Computed values

| Formula | Space group | Case | Functional | Remark | Result |
|---|---|---|---|---|---|
| CaZn3W4O16 | P2 | - | r²SCAN | - | crystal density 7.414 g/cm^3; mean nearest-neighbour distance 1.875 Å; a-axis lattice constant 6.833 Å; lattice parameter b 5.775 Å; cell parameter along the c axis 6.973 Å; conventional unit-cell parameter β 92.14 deg |
| SrCu3S3O | Pm | - | PBEsol+DMFT | - | maximum long-time d-shell magnetic moment in the paramagnetic phase 0.011 μB; highest instantaneous on-site magnetic moment of the d electrons 0.360 μB; quasiparticle mass renormalisation 1.002 |
| CaAuLi | Imm2 | at 3 GPa | r²SCAN | - | mean atomic volume 21 Å3/atom |
| Ti3Fe | Immm | - | HSEsol | - | mean atomic volume 14 Å3/atom |
| CuZnIn | F-43m | on the lattice of PtZnIn | LDA | without LO-TO splitting | ω_max(Γ) 157 cm⁻¹ |
| TiRhNiAl | F-43m | - | GGA-PBEsol | - | elastic tensor component C44 100.5 GPa; polarization-averaged intraband plasma energy 3.823 eV; directionally averaged resistivity–mean free path product 9.998 10⁻¹⁶ Ω m²; VRH Poisson's ratio 0.396 |
| In3GaSeS3 | Pm | -2% biaxial strain in the (001) plane | HISS+SOC | - | calculated E_gap 2.9 eV |
| Ti2CuGe | P4/mmm | - | RPA@r2SCAN | - | formation enthalpy -0.4 eV per atom |
| YAlB | Cmcm | - | HSE | - | Debye temperature from elastic constants 463.3 K |
| Mg2Zn3STe4 | R3m | - | HSE | doubtful: it includes the strain energy of another functional's geometry | formation enthalpy -0.9 eV per atom |
| RbLi2As | Fm-3m | - | r2SCANh | - | mean atomic volume 22 Å3/atom |
| LaZr3 | P4/mmm | - | r²SCAN | - | softest optical mode frequency at q = 0 (negative if unstable) 54.48 cm⁻¹ |
| Sr5CaAg4Zn2 | C2/m | at 2 GPa | SevenNet-0 (machine-learned potential) | - | softest optical mode frequency at q = 0 (negative if unstable) 32.67 cm⁻¹ |
| ScIn2N3 | Immm | - | TM | - | mean atomic volume 12 Å3/atom |
| Sn2GeSiO8 | C2/m | - | SevenNet-0+D3(BJ) (machine-learned potential) | - | G_VRH 109.6 GPa; VRH-averaged elastic modulus E 283.5 GPa; VRH Poisson's ratio 0.293; isotropic aggregate VP 7.819 km s⁻¹; polycrystalline shear wave velocity 4.229 km s⁻¹; Debye temperature from elastic constants 641.2 K |
| Ru2Cu3 | I4/mmm | - | GGA-PBEsol | - | bulk modulus K 226 GPa |